First-principles data

compound & space group & system & method & remark & surface energy γ [J/m2] \\
\hline
(11-23) Ti2Be3Zn surface & P63/mmc & - & r2SCAN meta-GGA & - & 2.41 \\
(112) MoZnAl2 surface & I4/mmm & - & r2SCAN meta-GGA & - & 1.94 \\
(20-23) Y2CuGeBi surface & P63/mmc & - & r2SCAN meta-GGA & - & 1.15 \\
(0001) Ba3Ta6Si4O26 surface & P-62m & - & r2SCAN meta-GGA & - & 0.93 \\
(10-11) Ra12CaAu7 surface & R-3 & - & r2SCAN meta-GGA & - & 0.34 \\
(100) Ba6RhPt2 surface & Pnnm & - & r2SCAN meta-GGA & - & 0.43 \\
aurihydrargyrumite (Au6Hg5) & - & (11-21)-oriented surface & r2SCAN meta-GGA & - & 0.61 \\
(110) ZnZrN2 surface & Pna21 & - & r2SCAN meta-GGA & may be polar & 1.68 \\
(011) CaMg40Zn7N32 surface & Imm2 & - & r2SCAN meta-GGA & may be polar & 1.49 \\
(100) ErAgSn2 surface & P4/mmm & - & r2SCAN+rVV10 & - & 0.96 \\
(101) MnPd7Ge2 surface & I4/mmm & - & r2SCAN meta-GGA & - & 1.40 \\
Ga4SnSb2Te & I-42m & (110) surface & r2SCAN+rVV10 & - & 0.65 \\
(11-28) LaNiAs surface & P63/mmc & no spin & r2SCAN meta-GGA & - & 1.11 \\
(21-31) PN5S3F2 surface & R3m & - & r2SCAN+rVV10 & - & 0.15 \\
(031) Cs2Te2 surface & Pbam & - & r2SCAN meta-GGA & - & 0.19 \\
(0001) Ni5Al6 surface & P-3m1 & no spin & r2SCAN meta-GGA & - & 1.81 \\